Computed values

1. rhombohedral bismuth(III) telluride (R-3m), Nb-for-Bi substitution: DD-RSH-CAM shortest Nb–Te bond length, q = +2 2.72 Å, off-center distance of the Nb dopant, charge state +2 0.12 Å, shortest Nb–Te bond length, q = +1 2.81 Å, off-center distance of the Nb dopant, charge state +1 0.19 Å, shortest Nb–Te bond length, q = 0 2.87 Å, off-center distance of the Nb dopant, charge state 0 0.24 Å